Calculated properties

Ga dangling bond back-bonded to three N atoms near the interface of SiO2 on the polar faces of GaN, 0.6 Å inside GaN from interface 1, SiO2/GaN on the (0001) Ga face | DFT-HSE06 (remark: one site in one model; one charge is only metastable; this method failed its lab check on Si and SiC) | vertical level above valence band of GaN (charge -1 to 0): 2.72 eV | relaxation energy after the vertical transition (charge -1 to 0): 0.85 eV | mass-weighted displacement ΔQ between the charge states (0/-1): 2.9 amu^½ Å
Ga vacancy near the interface of Al2O3 on GaN(0001), 3.4 Å deep in GaN from interface 1, the Ga-polar (0001) face of GaN in contact with Al2O3, 4-fold N coordinated | DFT-HSE06 (remark: one site in one model; a metastable level; this method missed its lab check) | vertical level above valence band of GaN (charge -1 to -2): 2.45 eV | relaxation energy after the vertical transition (charge -1 to -2): 0.63 eV | vertical level above valence band of GaN (charge -2 to -1): 1.24 eV | relaxation energy after the vertical transition (charge -2 to -1): 0.58 eV | mass-weighted displacement ΔQ between the charge states (-1/-2): 1.8 amu^½ Å